Relaxed structures from a DFT study of Cu on In's site at the In core of the perfect 60° dislocation in InP (F-43m)

They can include metastable forms and reference structures, such as a clean host or a free molecule. Learned potentials proposed many of the starting structures, and made any amorphous part.

The defect in the dipole's cell (CuIn287P288, charge -1, net moment 1 μB), relaxed in r2SCAN:
576
Lattice="19.6787 -20.5315 -0.9592 23.5939 20.5315 0.4259 0 0 16.707" pbc="T T T"
P 25.799 -0.461 -0.319
In 28.16 0.449 -0.3
P 23.943 -3.843 -0.06
In 19.06 -2.97 -0.065
P 16.717 -3.874 0.041
In 26.359 -2.982 -0.044
P 21.715 -7.254 0.125
P 29.089 -7.194 0.138
In 24.122 -6.403 0.092
P 31.572 -3.592 0.087
P 21.504 -17.534 0.212
In 23.963 -16.658 0.204
P 24.133 -14.091 0.224
In 26.58 -13.258 0.229
P 26.641 -10.672 0.192
In 21.778 -9.814 0.201
In 29.077 -9.803 0.217
In 16.914 -6.411 0.208
In 31.516 -6.229 0.19
P 11.415 -0.628 0.231
In 16.785 -16.684 0.275
P 16.943 -14.128 0.34
In 19.338 -13.242 0.264
P 19.379 -10.684 0.262
In 14.632 -9.836 0.399
P 14.557 -7.307 0.411
In 34.17 -2.871 0.403
P 12.254 -10.693 0.537
In 12.062 -3.08 0.456
In 9.826 -6.612 0.643
P 42.106 -0.462 0.588
In 37.363 0.444 0.641
P 34.869 -0.384 0.727
P 7.41 -7.327 0.768
P 9.802 -4.124 0.802
P 37.979 2.954 0.776
In 5.349 -2.931 0.932
In 33.509 4.117 0.938
In 35.873 7.324 0.891
P 33.457 6.617 1
P 6.026 -0.444 1.141
In 1.289 0.466 1.107
P 31.215 3.152 1.074
In 31.017 10.687 1.109
In 8.56 0.387 1.162
P 9.209 2.9 1.194
In 28.674 7.348 1.191
P 28.621 9.876 1.214
In 11.795 3.607 1.279
P 11.773 6.254 1.256
P 26.323 6.414 1.308
In 14.189 7.209 1.321
P 14.208 9.824 1.257
P 21.487 9.813 1.343
In 16.644 10.677 1.326
In 23.886 10.69 1.31
P 23.949 13.249 1.346
P 16.721 13.26 1.327
In 26.342 14.153 1.299
P 16.863 2.957 1.446
In 26.482 3.863 1.364
P 19.119 6.39 1.385
In 21.526 7.25 1.373
In 19.167 14.097 1.367
P 19.389 16.66 1.434
P 26.537 16.703 1.394
In 21.845 17.547 1.439
P 14.926 -0.552 1.47
P 24.129 2.959 1.478
In 19.273 3.824 1.477
In 17.269 0.405 1.634
Cu 31.153 1.049 1.628
P 22.177 -0.459 1.729
In 24.549 0.422 1.727
P 29.535 -0.39 1.755
P 20.289 -3.846 2.043
In 22.673 -2.986 2.003
P 27.698 -3.797 2.071
In 15.504 -3.002 2.111
In 30.146 -2.861 2.116
P 25.378 -7.243 2.192
In 20.492 -6.397 2.207
In 27.8 -6.369 2.208
In 20.339 -16.661 2.305
P 20.517 -14.102 2.346
In 22.935 -13.232 2.313
P 22.991 -10.666 2.29
P 30.277 -10.725 2.318
In 25.413 -9.815 2.273
P 18.113 -7.274 2.297
P 32.728 -7.165 2.304
P 17.92 -17.573 2.351
In 15.795 -13.238 2.439
In 18.189 -9.822 2.355
P 15.808 -10.696 2.476
In 13.362 -6.475 2.513
In 35.196 -6.374 2.451
P 13.223 -3.954 2.522
P 35.37 -3.798 2.498
In 11.048 -9.907 2.642
In 37.883 -2.989 2.563
P 11.015 -7.397 2.714
P 38.507 -0.477 2.698
In 40.965 0.432 2.679
In 33.595 0.748 2.715
In 6.283 -6.438 2.874
In 8.771 -3.173 2.919
In 36.913 3.909 2.878
P 6.369 -3.903 3.001
P 34.525 3.142 3.014
P 37.004 6.443 2.966
In 29.981 3.979 3.134
In 32.251 7.373 3.11
P 2.426 -0.425 3.19
In 4.899 0.465 3.224
P 5.47 2.994 3.25
P 29.878 6.512 3.248
P 32.218 9.889 3.181
P 9.517 -0.729 3.282
In 7.984 3.797 3.277
P 8.102 6.382 3.282
In 10.568 7.187 3.332
In 13.005 10.747 3.331
In 27.447 10.727 3.312
In 13.561 0.26 3.435
P 13.14 2.842 3.391
P 27.683 2.994 3.449
P 15.454 6.37 3.426
In 25.125 7.273 3.397
P 17.861 9.812 3.419
P 25.071 9.826 3.391
In 20.283 10.667 3.432
P 27.479 13.266 3.375
In 22.777 14.113 3.442
In 15.558 3.782 3.502
In 22.912 3.838 3.549
P 22.742 6.394 3.464
In 17.878 7.235 3.463
P 20.36 13.233 3.451
P 23 16.67 3.518
In 25.42 17.59 3.494
P 20.527 2.968 3.584
In 28.166 0.475 3.707
P 18.55 -0.454 3.765
P 25.812 -0.455 3.835
In 20.927 0.425 3.78
P 23.944 -3.841 4.116
In 19.058 -2.972 4.111
In 26.358 -2.977 4.115
P 16.715 -3.877 4.217
P 21.716 -7.253 4.301
P 29.092 -7.19 4.313
In 24.123 -6.401 4.267
P 31.578 -3.578 4.268
P 21.504 -17.534 4.386
In 16.786 -16.684 4.446
In 23.964 -16.658 4.379
P 24.134 -14.09 4.4
In 26.581 -13.256 4.405
In 19.338 -13.241 4.44
P 19.379 -10.684 4.439
P 26.643 -10.67 4.368
In 21.778 -9.814 4.377
In 29.078 -9.8 4.393
In 16.911 -6.415 4.385
In 31.519 -6.218 4.368
P 11.416 -0.628 4.409
P 16.943 -14.127 4.515
In 14.624 -9.843 4.575
P 14.554 -7.313 4.587
In 12.061 -3.08 4.633
In 34.183 -2.835 4.57
P 12.246 -10.705 4.714
In 9.825 -6.612 4.82
P 42.109 -0.463 4.754
P 34.824 -0.319 4.754
In 37.333 0.448 4.755
P 7.409 -7.327 4.945
P 37.983 2.951 4.946
P 9.801 -4.124 4.979
In 5.349 -2.931 5.108
In 33.449 4.077 5.115
In 35.855 7.309 5.068
P 33.44 6.585 5.186
P 6.026 -0.444 5.317
In 8.561 0.387 5.339
In 1.291 0.466 5.28
P 31.089 3.217 5.279
In 28.674 7.34 5.338
In 31.016 10.687 5.284
P 9.21 2.9 5.37
P 11.774 6.254 5.433
P 14.209 9.825 5.434
P 28.622 9.869 5.383
In 11.795 3.607 5.456
In 26.48 3.863 5.523
P 26.322 6.413 5.481
In 14.19 7.21 5.499
In 21.526 7.249 5.549
P 21.487 9.812 5.52
In 16.644 10.677 5.501
In 23.887 10.689 5.485
P 23.949 13.248 5.523
P 16.722 13.261 5.499
In 19.168 14.098 5.542
In 26.342 14.152 5.475
P 14.925 -0.552 5.647
P 16.863 2.956 5.623
P 24.128 2.96 5.648
P 19.12 6.39 5.561
P 19.388 16.66 5.605
P 26.537 16.703 5.571
In 21.845 17.546 5.612
In 19.273 3.824 5.652
In 17.269 0.405 5.811
P 22.182 -0.458 5.9
P 29.32 -0.424 5.899
In 24.555 0.426 5.879
P 20.289 -3.845 6.219
P 27.686 -3.801 6.245
In 22.673 -2.985 6.177
In 31.404 0.881 6.185
In 15.504 -3.002 6.287
In 30.13 -2.885 6.29
In 25.414 -9.816 6.449
P 25.377 -7.243 6.368
In 20.492 -6.397 6.383
In 27.801 -6.376 6.383
P 17.922 -17.573 6.522
In 20.341 -16.661 6.479
P 20.519 -14.102 6.522
In 22.936 -13.232 6.489
P 22.991 -10.666 6.467
P 30.278 -10.723 6.494
In 18.19 -9.82 6.531
P 18.113 -7.273 6.473
P 32.731 -7.161 6.48
In 15.8 -13.234 6.614
In 35.198 -6.369 6.619
P 15.808 -10.694 6.652
In 13.363 -6.476 6.689
P 13.223 -3.955 6.699
P 35.38 -3.788 6.658
In 37.893 -2.98 6.736
In 11.05 -9.905 6.819
P 38.497 -0.464 6.829
In 40.962 0.434 6.836
P 11.016 -7.396 6.891
In 34.016 0.675 6.995
In 36.936 3.919 7.047
In 6.283 -6.439 7.051
In 8.771 -3.173 7.096
P 37.009 6.449 7.141
P 6.368 -3.903 7.178
P 34.548 3.16 7.185
In 32.257 7.381 7.289
P 2.426 -0.425 7.364
In 4.899 0.466 7.4
P 5.471 2.995 7.425
In 29.916 4.068 7.366
P 29.863 6.576 7.436
P 32.219 9.895 7.359
P 9.516 -0.729 7.459
In 7.984 3.798 7.453
P 8.103 6.383 7.458
In 10.569 7.188 7.508
In 13.006 10.749 7.508
In 27.448 10.723 7.483
P 27.479 13.263 7.55
In 13.561 0.26 7.612
P 13.141 2.842 7.568
P 27.651 3.011 7.639
P 15.455 6.37 7.603
P 22.743 6.394 7.64
In 17.879 7.235 7.64
In 25.125 7.273 7.572
P 17.863 9.812 7.595
P 25.071 9.826 7.567
In 20.284 10.667 7.609
P 20.36 13.234 7.627
In 22.777 14.113 7.619
In 15.56 3.782 7.68
In 22.913 3.837 7.724
P 23 16.671 7.693
In 25.42 17.59 7.67
P 20.528 2.968 7.759
P 18.553 -0.454 7.941
In 28.086 0.497 7.944
P 25.765 -0.47 8.017
In 20.93 0.424 7.953
P 23.94 -3.845 8.293
In 19.058 -2.972 8.287
In 26.354 -2.986 8.296
In 24.122 -6.404 8.444
P 16.716 -3.877 8.394
P 31.578 -3.568 8.446
P 26.644 -10.669 8.545
P 21.715 -7.254 8.478
P 29.092 -7.189 8.49
In 31.52 -6.22 8.545
P 21.507 -17.534 8.561
In 16.799 -16.68 8.622
In 23.965 -16.657 8.555
P 24.135 -14.089 8.576
In 26.582 -13.256 8.582
In 19.342 -13.24 8.616
P 19.38 -10.683 8.615
In 21.779 -9.814 8.554
In 29.08 -9.801 8.569
In 16.91 -6.415 8.561
P 11.415 -0.628 8.586
P 16.948 -14.125 8.692
In 14.624 -9.844 8.752
P 14.554 -7.314 8.764
In 12.062 -3.08 8.81
In 34.204 -2.889 8.753
P 12.245 -10.707 8.891
P 42.104 -0.457 8.92
In 9.826 -6.612 8.997
P 34.995 -0.414 9.034
In 37.457 0.438 8.96
P 7.41 -7.325 9.122
P 37.996 2.959 9.121
P 9.802 -4.123 9.156
In 35.856 7.307 9.245
In 5.348 -2.93 9.285
In 33.449 4.069 9.295
P 31.084 3.213 9.445
P 33.441 6.577 9.36
P 6.022 -0.442 9.494
In 8.558 0.388 9.516
In 1.288 0.467 9.452
P 9.209 2.9 9.547
In 28.659 7.362 9.539
In 31.016 10.69 9.464
In 11.795 3.607 9.633
P 11.774 6.255 9.609
P 14.209 9.826 9.61
P 28.617 9.887 9.567
In 26.458 3.874 9.723
P 19.122 6.39 9.738
P 26.315 6.421 9.664
In 14.191 7.21 9.675
In 21.528 7.249 9.727
P 21.488 9.812 9.697
In 16.645 10.68 9.676
In 23.888 10.689 9.663
P 23.948 13.248 9.7
P 16.721 13.265 9.672
In 19.168 14.1 9.716
In 26.342 14.151 9.651
P 26.535 16.702 9.748
P 14.928 -0.551 9.824
P 16.867 2.957 9.8
P 24.114 2.959 9.832
In 19.278 3.823 9.832
P 19.391 16.664 9.779
In 21.848 17.55 9.788
In 17.273 0.405 9.988
P 22.171 -0.461 10.082
P 29.32 -0.417 10.08
In 24.538 0.426 10.074
In 31.421 0.871 10.34
P 20.287 -3.847 10.396
P 27.685 -3.801 10.424
In 22.671 -2.987 10.356
P 25.377 -7.242 10.545
In 15.504 -3.002 10.464
In 30.127 -2.887 10.473
P 22.993 -10.664 10.643
In 25.415 -9.815 10.626
P 18.113 -7.273 10.65
In 20.491 -6.398 10.56
In 27.801 -6.377 10.562
P 17.934 -17.57 10.699
In 20.35 -16.659 10.656
P 20.522 -14.1 10.699
In 22.939 -13.23 10.666
P 30.278 -10.724 10.671
In 18.19 -9.82 10.708
P 32.73 -7.163 10.657
In 15.803 -13.234 10.791
P 15.809 -10.694 10.829
In 35.201 -6.386 10.803
In 13.363 -6.476 10.866
P 13.223 -3.954 10.876
P 35.387 -3.81 10.852
In 37.901 -2.99 10.917
In 11.05 -9.905 10.996
P 38.552 -0.483 11.043
In 41 0.433 11.029
P 11.016 -7.397 11.067
In 6.282 -6.435 11.228
In 34.035 0.683 11.16
In 36.944 3.921 11.224
In 8.77 -3.172 11.272
P 37.012 6.45 11.318
P 6.368 -3.901 11.354
P 34.554 3.165 11.362
P 2.417 -0.422 11.543
In 32.259 7.377 11.466
P 32.219 9.892 11.535
P 9.516 -0.728 11.635
In 4.893 0.466 11.577
P 5.468 2.995 11.603
In 7.982 3.797 11.631
In 29.919 4.058 11.556
P 8.102 6.382 11.635
P 29.866 6.568 11.613
P 13.141 2.843 11.744
In 10.568 7.187 11.685
P 25.07 9.826 11.747
In 13.005 10.746 11.684
In 27.444 10.73 11.669
P 27.478 13.269 11.729
In 13.562 0.26 11.788
P 27.651 3.009 11.82
P 15.456 6.37 11.779
P 22.742 6.394 11.821
In 17.879 7.236 11.816
In 25.124 7.273 11.761
P 17.862 9.814 11.77
In 20.283 10.67 11.785
P 20.358 13.238 11.804
In 22.776 14.116 11.795
In 25.419 17.592 11.847
P 20.531 2.969 11.942
In 15.56 3.782 11.856
In 22.917 3.838 11.916
P 22.997 16.675 11.871
P 18.554 -0.453 12.121
In 20.931 0.425 12.139
In 28.095 0.5 12.145
P 25.772 -0.468 12.198
P 23.94 -3.844 12.471
In 19.058 -2.971 12.465
In 26.354 -2.986 12.481
In 24.122 -6.404 12.622
P 16.716 -3.877 12.571
P 31.577 -3.57 12.622
P 21.504 -17.533 12.743
In 23.964 -16.657 12.735
P 26.643 -10.67 12.722
In 21.78 -9.813 12.73
In 29.079 -9.802 12.747
P 21.716 -7.253 12.655
P 29.092 -7.19 12.668
In 16.911 -6.415 12.738
In 31.519 -6.222 12.723
In 16.807 -16.68 12.797
P 24.134 -14.09 12.755
In 26.581 -13.257 12.759
In 19.344 -13.239 12.793
P 19.381 -10.682 12.792
P 11.416 -0.627 12.761
P 16.951 -14.124 12.867
In 14.624 -9.844 12.93
P 14.554 -7.314 12.941
In 34.202 -2.888 12.935
In 12.062 -3.079 12.986
P 12.246 -10.708 13.067
P 42.106 -0.459 13.124
In 37.455 0.436 13.14
In 9.826 -6.611 13.174
P 34.989 -0.411 13.206
P 7.41 -7.323 13.297
P 9.802 -4.122 13.332
P 38.007 2.955 13.293
In 35.856 7.305 13.423
In 5.348 -2.93 13.462
In 33.443 4.061 13.478
P 33.441 6.572 13.535
In 1.29 0.467 13.64
P 31.084 3.197 13.625
In 31.016 10.692 13.638
P 6.022 -0.442 13.67
In 8.558 0.387 13.692
P 9.208 2.9 13.724
In 28.665 7.353 13.72
P 28.62 9.88 13.744
In 11.794 3.607 13.809
P 11.774 6.254 13.786
P 26.321 6.411 13.846
P 14.21 9.823 13.786
In 23.885 10.692 13.841
In 26.341 14.154 13.831
In 26.491 3.861 13.931
P 19.119 6.391 13.915
In 14.19 7.208 13.851
In 21.526 7.25 13.906
P 21.486 9.814 13.873
In 16.645 10.675 13.855
P 16.722 13.259 13.857
P 23.947 13.251 13.876
In 19.168 14.099 13.898
P 26.535 16.705 13.925
P 14.926 -0.551 14
P 16.864 2.957 13.977
P 24.135 2.961 14.017
In 19.274 3.825 14.009
P 19.389 16.663 13.967
In 21.846 17.55 13.969
In 17.27 0.406 14.165
P 22.185 -0.456 14.263
P 29.318 -0.42 14.274
In 24.559 0.428 14.267
In 22.674 -2.984 14.536
P 20.29 -3.844 14.573
P 27.685 -3.802 14.603
In 15.504 -3.001 14.641
In 31.405 0.874 14.603
P 25.376 -7.243 14.722
In 20.493 -6.395 14.737
In 27.8 -6.377 14.74
In 30.128 -2.885 14.653
In 20.341 -16.661 14.837
In 22.935 -13.232 14.844
P 22.991 -10.666 14.821
P 30.277 -10.726 14.848
In 25.413 -9.817 14.804
P 18.114 -7.271 14.827
P 32.73 -7.168 14.832
P 17.92 -17.571 14.884
P 20.518 -14.102 14.877
In 18.192 -9.818 14.884
In 15.806 -13.231 14.967
P 15.811 -10.692 15.005
In 13.364 -6.474 15.042
In 35.198 -6.381 14.983
P 35.378 -3.804 15.038
P 13.224 -3.953 15.052
In 37.889 -2.984 15.1
In 11.051 -9.903 15.172
P 11.017 -7.395 15.243
In 40.966 0.434 15.22
P 38.504 -0.47 15.253
In 34.028 0.682 15.336
In 6.283 -6.438 15.405
In 8.771 -3.173 15.449
In 36.955 3.922 15.393
P 6.368 -3.902 15.531
P 34.574 3.164 15.531
P 37.017 6.452 15.493
In 32.256 7.385 15.636
P 2.425 -0.424 15.723
P 32.22 9.899 15.709
P 9.516 -0.729 15.811
In 4.898 0.465 15.756
P 5.47 2.994 15.781
In 7.983 3.797 15.808
In 29.97 4.043 15.775
P 8.102 6.382 15.812
P 29.872 6.559 15.792
In 27.447 10.726 15.846
P 13.139 2.842 15.921
In 10.568 7.186 15.862
In 25.125 7.276 15.935
P 17.861 9.812 15.95
P 25.07 9.829 15.922
In 13.006 10.743 15.859
P 27.479 13.266 15.905
In 13.561 0.26 15.965
P 27.697 2.974 16.013
In 15.558 3.782 16.033
P 15.454 6.369 15.957
P 22.742 6.395 15.996
In 17.877 7.235 15.994
In 20.282 10.668 15.963
P 20.359 13.234 15.982
In 22.776 14.114 15.973
P 22.999 16.672 16.05
In 25.419 17.591 16.026
P 20.528 2.97 16.116
In 22.914 3.838 16.089
P 18.553 -0.452 16.296
In 20.93 0.426 16.313
